DFT results

| formula | system | method | Voronoi spin population of the atom [electrons] |
|---|---|---|---|
| baddeleyite-type HfO2 | Hf-site Ti paired with Hf-site Zr, charge -1, spin 1/2, about C1 symmetry, nucleus: Ti with 7 O at 2.03 to 2.32 Å, part of the defect and with the most spin | PBEsol on HSE06 geometries | 0.816 |